* gas-phase reaction AsMe2(NCO) → AsMe2 + NCO: a collision-limit estimate on PBE0-D3(BJ) (remark: not checked against measurements) log10 of an upper bound on the high-pressure rate constant in s⁻¹ (200 °C) -18.9, log10 of an upper bound on the high-pressure rate constant in s⁻¹ (300 °C) -12.4, log10 of an upper bound on the high-pressure rate constant in s⁻¹ (400 °C) -7.8
* initially bare TiN(100), then modified (N replaced by 3 F: 5.6 per nm²), recoil ejection of F from the surface, F atom 0.02 Å below the topmost atom, with 1 F-Ti bond to the surface, recoil along the outward surface normal, 0.71 nm² cell, 0 K: RPBE on r2SCAN geometries (remark: not checked against measurements) frozen-atom removal energy (to take neutral F far away with every atom frozen) 5.95 eV
* gas-phase dissociation GeH2(NH2)⁺ → GeH2⁺ (as loosely held pieces) + NH2: ωB97M-V//ωB97X-D3(BJ) (remark: not checked against measurements) dissociation energy at 0 K 4.41 eV
* gas-phase dissociative ionization e⁻ + HfCl2(OiPr) → HfCl(OiPr) + Cl⁺ + 2 e⁻: ωB97M-V//ωB97X-D3(BJ) (remark: not checked against measurements; the spin-orbit correction may lower a closed shell slightly too much) thermochemical threshold energy at 0 K 18.01 eV
* otherwise H-terminated Si(001)-(2×1), reaction Cl* + H* → HCl(g) (recombinative desorption) at neighbouring atoms of two dimers in one row (Si-Cl and Ge-H), surface cell area 2.36 nm²: rev-vdW-DF2//r2SCAN+rVV10 (remark: r2SCAN+rVV10 missed its lab check on barriers; a lower path may exist; a spin crossing wasn't calculated; no saddle was found) activation barrier 2.74 eV
* 5-atom indium cluster on the (110) surface of tantalum, unreacted with the surface: r2SCAN+rVV10 (remark: this method missed its lab check) energy of the heaped or upright form less the flat-lying form 0.73 eV
* NH2 adsorbed on fluorinated rutile TiO2(110) with 5.2 terminal and 5.2 bridging F per nm², molecular adsorption, coverage 0.87 nm⁻²: rev-vdW-DF2//r2SCAN+rVV10 (remark: not checked against measurements; depends on the slab's thickness; the surface is metastable, as it has a lower form) adsorption energy (negative if bound) -0.51 eV
* clean Mo(110), reaction SiH3(NiPr2) → SiH3* + NiPr2* (SiH3(NiPr2) = (diisopropylamino)silane), 1.12 nm² surface unit cell: r2SCAN+rVV10 (remark: not checked against measurements) reaction energy (from the separated reactants to the adsorbed products) -3.34 eV
* non-polar orthorhombic (Pbcn) HfO2 with In on 18.8% of the cation sites and compensating vacancies on 4.69% of the O sites, stress-free, one quasi-random Hf26In6O61 cell: r2SCAN (remark: not checked against measurements) energy relative to the polar Pca21 phase 65.4 meV per formula unit
* diamond cubic Si (Fd-3m), In on Si's site next to interstitial Fe, charge +1, spin 2, about Cs symmetry, nucleus: Si with 3 Si at 2.34 to 2.38 Å, 1 Fe at 2.41 Å and 1 In at 2.65 Å, 2.41 Å from the atom with the most spin, mean of 2 alike: PBEsol on HSE06 geometries (remark: another electronic state than HSE06's; not a gapped ground state in this method) net spin on the atom (in its Voronoi cell) 0.147 electrons
* the reaction Ru(hfac)(CO)2* → Ru(hfac)(CO)* + CO* on Ru(0001), hfac: hexafluoroacetylacetonate: harmonic transition-state theory on rev-vdW-DF2 (remark: this method missed its lab check on barriers) log10 of the forward rate constant in s⁻¹ (200 °C) 7.9, log10 of the forward rate constant in s⁻¹ (300 °C) 8.8, log10 of the forward rate constant in s⁻¹ (400 °C) 9.5, log10 of the backward rate constant in s⁻¹ (300 °C, per site at unit coverages) 8.2
* Pd2Si (palladium silicide) (P-62m, #189), vacancy on the Pd sublattice (V_{Pd}), Pd(3g) site: RPBE + dilute-defect thermodynamics (remark: not checked against measurements; the crystal distorts easily, so it may depend on the cell) effective formation energy at low temperature (stoichiometric crystal) 0.88 eV